Calculated properties

When Li2SrMgP2 in P3m1 is calculated with r2SCAN, the magnetization M is 0.0 μB/atom.
When ReOsIr in Pnma is calculated with r2SCAN, the magnetization M is 0.0 μB/atom.
We ran PBEsol on BaMoF5 in C2/c and found that its magnetization M is 0.0 μB/atom.
We ran PBE on NdAuGe in P63mc (remark: 4f moments left out) and found that its magnetization M is 0.0 μB/atom.
We ran r2SCANh on LuOI in P4/nmm and found that its magnetization M is 0.0 μB/atom.
We ran r2SCAN on Ti2SnB in P63/mmc and found that its magnetization M is 0.0 μB/atom.
When Si2H6BrCl in P-1 is calculated with r2SCAN+D4, the magnetization M is 0.0 μB/atom.
When YBiPoSe2 in R3m is calculated with optB86b-vdW, the magnetization M is 0.0 μB/atom.
When Ta2Si in Pnma is calculated with PBE, the magnetization M is 0.0 μB/atom.
We ran r2SCAN+rVV10 on NO3I in P-1 and found that its magnetization M is 0.0 μB/atom.
When BH3 in P63/m is calculated with r2SCAN+rVV10, the magnetization M is 0.0 μB/atom.
We ran PBE on Rb2BeF4 in Fd-3m and found that its magnetization M is 0.0 μB/atom.